Simulation summary

[LAK] Hf2Zr2Al3 (No. 191), ε_biax = +2% in the (0001) plane, all other strains zero: DOS near EF (about ±0.2 eV) = 0.402 states/eV per atom
[HSE06] ordered Hf1.5Ti0.5N (No. 38), +0.5% (001) biaxial strain: DOS near EF (about ±0.2 eV) = 0.311 states/eV per atom
[LDA] Ti2MoAl (P4/mmm): DOS near EF (about ±0.2 eV) = 0.644 states/eV per atom, ⟨vF⟩ = 3.648 10⁵ m/s
[TM] TlPtF3 (No. 221): DOS near EF (about ±0.2 eV) = 0.264 states/eV per atom
[LDA] D022 NbAl3: DOS near EF (about ±0.2 eV) = 0.168 states/eV per atom, ⟨vF⟩ = 2.942 10⁵ m/s
[HISS] 2H-NbSe2, +1.5% [1-100] uniaxial strain: DOS near EF (about ±0.2 eV) = 0.757 states/eV per atom
[r2SCAN] Ni2In (No. 227): DOS near EF (about ±0.2 eV) = 1.185 states/eV per atom, relative total energy (P63/mmc phase taken as zero) = 1.96 meV/atom
[HSE06] LuGaSn2 (P4/nmm): DOS near EF (about ±0.2 eV) = 0.320 states/eV per atom
[r2SCAN] LaGa2 (P6/mmm): DOS near EF (about ±0.2 eV) = 0.461 states/eV per atom, ⟨vF⟩ = 5.165 10⁵ m/s
[LDA] Cu2ZnPbS4 (No. 121): DOS near EF (about ±0.2 eV) = 0.282 states/eV per atom
[rev-vdW-DF2] Ba4SiGe3 (Cm), +0.8% uniaxial strain along [010]: DOS near EF (about ±0.2 eV) = 0.351 states/eV per atom
[rev-vdW-DF2] TiS2 (No. 166), at p = 4 GPa: DOS near EF (about ±0.2 eV) = 0.243 states/eV per atom, ⟨vF⟩ = 3.931 10⁵ m/s